baddeleyite-type hafnium oxide, N(O)–Sr(Hf) pair, charge +3, on the O site with 3 Hf at 2.04 to 2.14 Å, atom: Sr with 8 O at 2.18 to 3.05 Å and 1 N at 2.71 Å, part of the defect / PBEsol ΔSCF on r²SCAN geometries (remark: such values missed their lab check, which had only other elements) / core-level Sr 3d binding-energy shift (relative to Sr on Hf's site at charge -2): 2.98 eV
hexagonal lanthanum oxide, Al(La)–Sr(La) pair, charge -1, atom: Sr with 7 O at 2.40 to 2.83 Å, part of the defect / r²SCAN ΔSCF (remark: such values missed their lab check, which had only other elements) / core-level Sr 3d binding-energy shift (relative to Sr on La's site at charge -1): 0.05 eV / initial-state part of the Sr 3d shift (relative to Sr on La's site at charge -1): 0.05 eV / final-state (screening) part of the Sr 3d shift (relative to Sr on La's site at charge -1): 0.00 eV